- CuZnHgBSe4 in #82: rSCAN theoretical VBM–CBM gap 0.57 eV
- Zr2Al3 in #63: PET-MAD-S 1.6 (machine-learned potential) atomic volume 18.7 A^3/atom